First-principles data

linear response in PBEsol gives RhSrH3 in Pm-3m, No. 221 an electron-phonon coupling constant λ of 0.18.
r²SCAN+rVV10 gives ZnCuNaTe2 in I-4m2, No. 119 a D_calc of 5.46 g/cm³, an energy above the convex hull of competing phases of 94 meV/atom and an E_coh of 2.87 eV per atom.
r2SCAN predicts that Bi4Ti3Ca in Fmmm, No. 69 has a net magnetization of 0.0 μ_B/atom.
r²SCAN+rVV10 gives Ga2Li3 in R-3m, No. 166 an E_f of -0.3 eV per atom.
r2SCAN predicts that MoNbTi6 in R-3m, No. 166 has an average volume per atom of 17 Å³ per atom.
a learned potential, which relaxed it where DFT didn't predicts that AlSc3Li3Ge2 in P-62m, No. 189 has a MLIP-relaxed volume of 17.88 Å³ per atom, a MLIP formation energy of the MLIP-relaxed structure of -0.534 eV per atom and a distance to the convex hull for the structure optimised solely with a machine-learnt potential of 37 meV/atom.
HSE06 predicts that HgBa2O3 in P-6m2, No. 187 has a calculated bandgap of 3.2 eV.
r²SCAN+rVV10 gives Pt3IrSr4 in P63/mmc, No. 194 a D_calc of 8.65 g/cm³, an energy above the convex hull of competing phases of 43 meV/atom, an E_coh of 4.90 eV per atom and a DOS at EF of 0.29 per eV per atom.
PBE predicts that AlZnPS in R3m, No. 160 has a net magnetization of 0.0 μ_B/atom.
anisotropic Eliashberg theory in PBEsol gives pyrite-type SiP2 in Pa-3 a Tc (aniso. Eliashberg) of 0.0 K.
Boltzmann equation in PET-OMat, on a structure that the potential relaxed and DFT didn't predicts that YbNaSb in F-43m, No. 216 (temperature: 300) has an isotropic average of the lattice thermal conductivity κl at 300 K from MLP-based BTE calculations of 3.14 W m-1 K-1, a lattice contribution to the thermal conductivity at 300 K, maximum over all directions (Boltzmann transport, machine-learnt potential) of 3.14 W m-1 K-1, a lowest principal lattice thermal conductivity (LTC) at 300 K from a phonon BTE calculation with a machine learning potential (MLP) of 3.14 W m-1 K-1, an anisotropy factor κ_lat(max)/κ_lat(min) at T = 300 K from the BTE with MLIP force constants of 1.00, an average isotopically pure lattice thermal conductivity at 300 K (BTE, machine-learning potential) of 3.15 W m-1 K-1 and a mean frequency-normalised phonon linewidth at 300 K from MLIP-based Boltzmann transport of 2.6 %.
HSE06 gives chalcopyrite BeSiAs2 a calculated bandgap of 1.6 eV.